According to r2SCAN meta-GGA, Cd$_{2}$GeSe$_{4}$ (Ama2) has an energy relative to the I$\bar{4}$ ordering of 106.7 meV per atom.
According to HSE06 hybrid DFT, Li$_{2}$InBS$_{4}$ (Aem2) (remark: doubtful: it includes the strain energy of another functional's geometry) has an energy relative to the I$\bar{4}$ ordering of 38.35 meV per atom.
According to r2SCAN meta-GGA, Hg$_{2}$GeSiAs$_{4}$ (Aem2) (remark: doubtful: it includes the strain energy of another functional's geometry) has an energy relative to the I$\bar{4}$ ordering of 46.13 meV per atom.
At the HSE06 hybrid DFT level, Zn$_{2}$SnGeAs$_{4}$ (Fmm2) (remark: doubtful: it includes the strain energy of another functional's geometry) shows an energy relative to the I$\bar{4}$ ordering of 8.851 meV per atom.
According to TM, BeCu$_{2}$GeS$_{4}$ (Aem2) (remark: doubtful: it includes the strain energy of another functional's geometry) has an energy relative to the I$\bar{4}$ ordering of 16.74 meV per atom.
According to MACE-MPA-0 (machine-learned potential), Ag2CuAsS4 (Fmm2) has an energy relative to the I$\bar{4}$ ordering of 27.27 meV per atom.
According to r2SCAN+D3(BJ)+SOC, Cd$_{4}$SeSPo$_{2}$ (Aem2) (remark: doubtful: it includes the strain energy of another functional's geometry) has an energy relative to the I$\bar{4}$ ordering of 0.258 meV per atom.
According to HSE06 hybrid DFT, SnZnBeGeP₄ (Aem2) has an energy relative to the I$\bar{4}$ ordering of 32.58 meV per atom.
At the sX-LDA level, MgAg$_{2}$GeSe$_{4}$ (Ama2) (remark: doubtful: it includes the strain energy of another functional's geometry) shows an energy relative to the I$\bar{4}$ ordering of 16.57 meV per atom.
At the GAM level, Na$_{2}$AgBiS$_{4}$ (P4/n) (P$\bar{4}$ site ordering, fraction of unlike pairs = 33%) (remark: doubtful: it includes the strain energy of another functional's geometry) shows an energy relative to the I$\bar{4}$ ordering of 125.0 meV per atom.
According to r2SCAN meta-GGA, SiGeS$_{4}$ (P222$_{1}$) has an energy relative to the I$\bar{4}$ ordering of 3.291 meV per atom.
At the AM05 level, CdSnZn$_{2}$Te$_{4}$ (Fmm2) (remark: doubtful: it includes the strain energy of another functional's geometry) shows an energy relative to the I$\bar{4}$ ordering of 12.71 meV per atom.